Compound  Case  Theory  Remark  Result
LaF3(0001)  ligand transfer F* + AlCl(CH3)2 → Cl* + AlF(CH3)2, which hands Cl to a top La atom (originally bonded to 9 F; already with 2 Cl in place of as many F), 1.33 nm² surface cell  ωB97M-V//r²SCAN+rVV10  r2SCAN+rVV10 missed its lab check on barriers; a higher saddle may lie on the way; a lower path may exist; a more strongly bound state lies off this path; the saddle may be that of another motion  effective activation energy Ea,eff (largest uphill climb from any state to a later one, desorption included) 1.96 eV
a single V adatom on V(110)  -  transition-state theory on PBEsol  the same calculation in r2SCAN+rVV10 missed its lab check on barriers; functionals disagree on its spin  k_hop per path along the easiest direction (T = 25 °C) 1.9e+10 s⁻¹; k_hop per path along the easiest direction (T = 100 °C) 5.1e+10 s⁻¹